Calculated properties

ZrIn2 (space group Pnma) by r2SCAN meta-GGA => interband ε2 (0.5 eV) 37, interband ε2 (0.75 eV) 27, interband ε2 (1 eV) 27, interband ε2 (1.25 eV) 24, interband ε2 (1.5 eV) 22, interband ε2 (2 eV) 20
Sr2Au3Zn4Bi (space group P-4m2) by r2SCAN meta-GGA => interband ε2 (0.5 eV) 89, interband ε2 (0.75 eV) 47, interband ε2 (1 eV) 38, interband ε2 (1.25 eV) 27, interband ε2 (1.5 eV) 24, interband ε2 (2 eV) 17
Rh3IrAl4 (space group Pmmm) by r2SCAN meta-GGA => interband ε2 (3 eV) 12, interband ε2 (5 eV) 5.6
Sc6GeTe3Se2 (space group C2/m) by r2SCAN meta-GGA => interband ε2 (0.5 eV) 23, interband ε2 (0.75 eV) 6.2, interband ε2 (1 eV) 6.5, interband ε2 (1.25 eV) 12, interband ε2 (1.5 eV) 9.1, interband ε2 (2 eV) 7.4
K3In2Bi2 (space group Immm) by r2SCAN+rVV10 => interband ε2 (0.5 eV) 0.55, interband ε2 (0.75 eV) 2.0, interband ε2 (1 eV) 4.6, interband ε2 (1.25 eV) 7.2, interband ε2 (1.5 eV) 8.3, interband ε2 (2 eV) 8.9
Lu2CoGa8 (space group P4/mmm) by r2SCAN meta-GGA => interband ε2 (3 eV) 19, interband ε2 (5 eV) 7.1
Sr2Pt3Ge5 (space group Ibam) by r2SCAN meta-GGA => interband ε2 (0.5 eV) 63, interband ε2 (0.75 eV) 46, interband ε2 (1 eV) 38, interband ε2 (1.25 eV) 30, interband ε2 (1.5 eV) 22, interband ε2 (2 eV) 16
Sr2ZrIrO6 (space group Fm-3m) by r2SCAN meta-GGA => interband ε2 (3 eV) 0.68, interband ε2 (5 eV) 2.0
Ca4In3Ge4 (space group C2/m) by r2SCAN meta-GGA => interband ε2 (3 eV) 16, interband ε2 (5 eV) 5.9
Nb3AuZn (space group P213) by r2SCAN meta-GGA => interband ε2 (0.5 eV) 109, interband ε2 (0.75 eV) 77, interband ε2 (1 eV) 60, interband ε2 (1.25 eV) 50, interband ε2 (1.5 eV) 43, interband ε2 (2 eV) 29
Co3FeN4 (space group I-42m) by r2SCAN meta-GGA => interband ε2 (0.5 eV) 130, interband ε2 (0.75 eV) 68, interband ε2 (1 eV) 53, interband ε2 (1.25 eV) 51, interband ε2 (1.5 eV) 36, interband ε2 (2 eV) 25
SrCaLa2Rh (space group P4/mmm) by r2SCAN meta-GGA => interband ε2 (3 eV) 8.4, interband ε2 (5 eV) 3.8
Y2Ir4InSn3 (space group P-4m2) by r2SCAN meta-GGA => interband ε2 (3 eV) 12, interband ε2 (5 eV) 7.8
Na2Li5Sn4 (space group R-3m) by r2SCAN meta-GGA => interband ε2 (0.5 eV) 12, interband ε2 (0.75 eV) 15, interband ε2 (1 eV) 20, interband ε2 (1.25 eV) 12, interband ε2 (1.5 eV) 10, interband ε2 (2 eV) 12
Sc6Zn2In (space group Immm) by r2SCAN meta-GGA => interband ε2 (0.5 eV) 58, interband ε2 (0.75 eV) 50, interband ε2 (1 eV) 38, interband ε2 (1.25 eV) 35, interband ε2 (1.5 eV) 23, interband ε2 (2 eV) 12
ThAu (space group Cmcm) by r2SCAN meta-GGA => interband ε2 (0.5 eV) 61, interband ε2 (0.75 eV) 53, interband ε2 (1 eV) 41, interband ε2 (1.25 eV) 29, interband ε2 (1.5 eV) 27, interband ε2 (2 eV) 19
La3Mg3PdAu2 (space group P-62m) by r2SCAN meta-GGA => interband ε2 (3 eV) 6.6, interband ε2 (5 eV) 6.5
HfTaMo14 (space group Cmmm) by r2SCAN meta-GGA => interband ε2 (3 eV) 23, interband ε2 (5 eV) 17
Rh3ZnIn3 (space group R-3m) by r2SCAN meta-GGA => interband ε2 (3 eV) 6.6, interband ε2 (5 eV) 7.2
Tb6Ni2Sn (space group Immm) by r2SCAN meta-GGA => interband ε2 (3 eV) 12, interband ε2 (5 eV) 6.2
RuRhGa2 (space group Fm-3m) by r2SCAN meta-GGA => interband ε2 (0.5 eV) 22, interband ε2 (0.75 eV) 12, interband ε2 (1 eV) 8.9, interband ε2 (1.25 eV) 8.0, interband ε2 (1.5 eV) 8.1, interband ε2 (2 eV) 12
V4Al3 (space group I4/mmm) by r2SCAN meta-GGA => interband ε2 (3 eV) 24, interband ε2 (5 eV) 8.3
CaPtAl4Ge2 (space group R-3m) by r2SCAN meta-GGA => interband ε2 (3 eV) 16, interband ε2 (5 eV) 9.4
Ni3AuSi6 (space group R-3m) by r2SCAN meta-GGA => interband ε2 (0.5 eV) 17, interband ε2 (0.75 eV) 11, interband ε2 (1 eV) 15, interband ε2 (1.25 eV) 16, interband ε2 (1.5 eV) 18, interband ε2 (2 eV) 20
ZrCu7Ga5 (space group Imm2) by r2SCAN meta-GGA => interband ε2 (0.5 eV) 99, interband ε2 (0.75 eV) 69, interband ε2 (1 eV) 40, interband ε2 (1.25 eV) 30, interband ε2 (1.5 eV) 23, interband ε2 (2 eV) 21
Yb5Pt3 (space group P63/mcm) by r2SCAN meta-GGA => interband ε2 (0.5 eV) 60, interband ε2 (0.75 eV) 47, interband ε2 (1 eV) 39, interband ε2 (1.25 eV) 30, interband ε2 (1.5 eV) 26, interband ε2 (2 eV) 23
Ca2LaZn2Ge2 (space group R-3m) by r2SCAN+rVV10 => interband ε2 (3 eV) 9.1, interband ε2 (5 eV) 7.4
Mg3Au2Zn9 (space group Immm) by r2SCAN meta-GGA => interband ε2 (0.5 eV) 132, interband ε2 (0.75 eV) 86, interband ε2 (1 eV) 50, interband ε2 (1.25 eV) 32, interband ε2 (1.5 eV) 27, interband ε2 (2 eV) 21
Ba3Sn2Ge4 (space group C2/m) by r2SCAN meta-GGA => interband ε2 (0.5 eV) 16, interband ε2 (0.75 eV) 11, interband ε2 (1 eV) 11, interband ε2 (1.25 eV) 12, interband ε2 (1.5 eV) 16, interband ε2 (2 eV) 18
Hf2Ni2Cu (space group Immm) by r2SCAN meta-GGA => interband ε2 (3 eV) 14, interband ε2 (5 eV) 7.9
Ag3TiS4 (space group P-43m) by r2SCAN+rVV10 => interband ε2 (3 eV) 4.3, interband ε2 (5 eV) 3.5
HfTi2TaN4 (space group P2/m) by r2SCAN meta-GGA => interband ε2 (3 eV) 2.3, interband ε2 (5 eV) 4.4